{"formula": "a free-standing (01-12) film of 8 cation layers cut from α (corundum, R-3c) Al2O3", "case": "indexed on a 4.8 × 4.8 × 13.0 Å cell, with 1 H2O taken up on each face per 24 Å² cell", "xc": "r2SCAN+rVV10", "remark": "not checked against measurements", "energy relative to bulk corundum (α phase, R-3c) and isolated H₂O at 0 K [meV per cation]": 191.6}